| formula | symmetry | method | result |
|---|---|---|---|
| Ba₂PtSe | R3̄m, rhombohedral | r2SCAN+SOC | hole-band spin splitting 0.00 meV; valence-band spin-splitting constant 0.00 eV Å; magnitude of the conduction-band spin splitting 0.00 meV; conduction-band spin-splitting coefficient α 0.00 eV Å |
| C34H20F4O2 | P-1 | r2SCAN+rVV10 | C45 -1.6 GPa; C46 1.4 GPa; C56 4.9 GPa |
| C₁₀H₈F₂O₂ | P1̄, triclinic | r2SCAN+rVV10 | C45 0.1 GPa; C46 -3.1 GPa; C56 2.0 GPa |
| Nb₁₂AuAl₃ | Pmmm, orthorhombic | r²SCAN | plasma frequency 2.91 eV; root mean square (RMS) electron velocity on the Fermi surface 2.00 ×10⁵ m/s; ρ·λ 13.0 ×10⁻¹⁶ Ω m²; minimum unscreened plasma frequency 2.64 eV; ωp,max 3.10 eV; ρλ product along the best axis 11.9 ×10⁻¹⁶ Ω m² |